Simulation summary

Al2Ga4P3As3 in P-4m2, +1.5% strain applied along the [100] axis by PBEsol -> strain energy 1.779 meV per atom, uniaxial stress σ (positive in tension) 1.760 GPa
MgRu2B2 in P4/mbm by HSE06 -> ΔE_f -0.36 eV/atom